## Bi2Si2O7 (C2/m)
vdW-DF-C09 results
volume per atom: 13.9 Å³/atom

## Ag4Si2Te5Se (Cm)
PBEsol results
volume per atom: 28.5 Å³/atom

## Sn2SbTe3Se (C2)
SevenNet-0 (machine-learned potential) results
volume per atom: 34.4 Å³/atom

## LiAl2In3S4Se4 (P-4)
PET-OMAD-S (machine-learned potential) results
volume per atom: 24.4 Å³/atom